First-principles data

We ran optB88-vdW//rev-vdW-DF2 on CH$_2$OH on (111)-oriented rhodium with a preadsorbed MeCp density of 1.9 × 10¹⁴ cm⁻² (1.57 nm² cell) (remark: the same calculation in rev-vdW-DF2 missed its lab check on clean surfaces) and found that its formation energy relative to CH$_4$(g), H$_2$O(g) and H$_2$(g) is 0.96 eV.

When an O atom (bonded to 4 In; 3.67 Å from the defect) at an O vacancy (charge 0; the missing O was bonded to 1 In and 2 Zn; nearest metals Zn at 1.7 Å, In at 1.8 Å, Zn at 2.4 Å, In at 3.5 Å and In at 3.5 Å) in amorphous In-Zn mixed oxide with a molar In-to-Zn ratio of 2:1 is calculated with r²SCAN (remark: not checked against measurements; a learned potential made the glass; includes a lasting rearrangement of the glass; with the core hole its sign may differ), the initial-state O 1s core-level binding energy shift relative to the O average in the defect-free film is 0.24 eV and the initial-state ΔBE(O 1s) vs. the same atom without the defect is 0.01 eV.

We ran HSE06 on the Ca$_\text{Al}$–Be$_\text{Al}$ complex in aluminum nitride (charge -1, spin 1/2, about C1 symmetry, nucleus: Ca with 5 N at 2.18 to 2.92 Å, part of the defect, 2.21 Å from the atom with the most spin) (remark: the isotropic part lacks core polarization) and found that its ⁴³Ca hyperfine tensor eigenvalue of smallest absolute value is -17.7 MHz, its middle principal ⁴³Ca hyperfine interaction constant by absolute value is -17.8 MHz and its ⁴³Ca principal hyperfine constant A$_3$ (largest in magnitude) is -41.0 MHz.

We ran PBEsol ΔSCF on r2SCAN+rVV10 geometries on a Ti atom (in C6H18N3Ti; bonded to 3 N, and to 3 N of the surface) of reacted Ti(NMe2)4 (split into C6H18N3Ti (on N and Si) and C2H6N (on Si)) on clean (0001) surface of β-Si$_3$N$_4$ (coverage 0.67 per nm²) (remark: its lab check passed, but had no case like this; the surface is metastable, as it has a lower form; its calibration, in a metal, may not carry over; other products may be lower; less sure, as electrons probably drifted into a level that the hole pulls down; less sure for a transition metal in a compound) and found that its E$_B$(Ti 2p3/2) (adsorbate-free surface E$_{vac}$ = 0, calibrated to one experimental line) is 461.96 eV.

When a Zn atom (bonded to 3 O; to 4 O without the defect; 3.60 Å from the defect) at an O vacancy (charge +2; the missing O was bonded to 5 Zn; nearest metals Zn at 2.3 Å, Zn at 2.3 Å, Zn at 2.4 Å, Zn at 2.6 Å and Zn at 2.7 Å) in amorphous Ga-Zn oxide (Ga:Zn = 1:5) is calculated with r²SCAN (remark: not checked against measurements; a learned potential made the glass; includes a lasting rearrangement of the glass; without the cell's charged background, about 0.2 eV higher per unit of positive charge; with the core hole its sign may differ), the initial-state Zn 1s core-level binding energy shift relative to the Zn average in the defect-free film is 0.54 eV and the initial-state ΔBE(Zn 1s) vs. the same atom without the defect is 0.68 eV.

We ran LDA on o-HfO$_2$ (Pca2_1) anion-doped with S on 3.12% of the anion sublattice (stress-free, Hf32O62S2 cell) (remark: not checked against measurements) and found that its mean electronic dielectric constant is 5.40.

When Cd migration by the interstitial mechanism in Ta5N6 (P63/mcm) is calculated with r²SCAN, the QTAIM (Bader) net atomic charge of Cd at the saddle point is 1.03 e, the μ(Cd) at the transition state is 0 μ_B, the saddle-point relaxation volume is 20.5 Å3 and the shortest Cd–N separation in the transition-state geometry is 2.04 Å.

We ran RPBE//r2SCAN+rVV10 on the removal of one surface atom as SiF3(g) on Si(111), with one H on each top Si atom, after adsorbing 5.2 HF per nm² (1.15 nm² cell) (remark: not checked against measurements; a rebuilt layer, which a real surface needn't reach; an upper bound) and found that its removal energy at the easiest site found, with any ligands taken from the surface is 2.37 eV.

We ran rev-vdW-DF2 on the band of the bend of OH bonded to Si (mixed with the Si-O stretch of OH bonded to Si; the lower in wavenumber of 2 such; 2 modes per cell) at the reacting site after the step Hf-O-H* + AlMe3 → Hf-O-AlMe2* + CH4 (earlier: HfCl4 binds at O-H and loses Cl as HCl, then H2O replaces the grafted group's Cl with OH, releasing HCl (three times)) on alpha-cristobalite SiO$_2$ (101) surface carrying 4.9 × 10¹⁴ single silanols/cm² (1.6 nm² cell) (remark: not checked against measurements; the product may have lower forms) and found that its IR band intensity per simulation cell (electric field along the surface normal) is 73 km/mol.

When loss of N(CH$_3$)$_2$ from Al(N(CH$_3$)$_2$)2(EtCp)* to give Al(N(CH$_3$)$_2$)(EtCp)* and N(CH$_3$)$_2$* on the Al termination of NiAl(100) is calculated with harmonic transition-state theory on r2SCAN+rVV10//rev-vdW-DF2 (remark: the same calculation in rev-vdW-DF2 missed its lab check on barriers), the log10 γ at 300 °C, γ = reaction probability per gas-surface collision is 0.0.

When the ligand transfer F* + SiI4 → I* + SiFI3, which hands I to a top Zn atom (originally bonded to 4 F and 1 O) on fluorinated wurtzite ZnO (10$\bar{1}$0) surface with an F coverage of 11.9 nm⁻² (1.34 nm² cell) is calculated with transition-state theory on r2SCAN+rVV10 (remark: this method missed its lab check on barriers; the surface is metastable, as it has a lower form), the log10 of the pseudo-first-order rate constant in s⁻¹ per free site, from the gas at 1 Torr and 150 °C is 4.1, the log10 of the pseudo-first-order rate constant in s⁻¹ per free site, from the gas at 1 Torr and 250 °C is 3.3, the log10 of the pseudo-first-order rate constant in s⁻¹ per free site, from the gas at 1 Torr and 350 °C is 2.7, the lg(k/s⁻¹) at 150 °C, reactant already adsorbed is 9.1, the lg(k/s⁻¹) at 250 °C, reactant already adsorbed is 9.7 and the lg(k/s⁻¹) at 350 °C, reactant already adsorbed is 10.1.

We ran rev-vdW-DF2 on C$_2$H$_5$ abstraction from adsorbed Al(C2H5)2(Cp), giving Al(C2H5)(Cp)* + C$_2$H$_5$*, on Al/Ir-terminated IrAl(110) (remark: this method missed its lab check; an adsorbate's ring lies on the surface, and has nearly left its metal) and found that its forward activation barrier from the adsorbed reactant is 0.49 eV.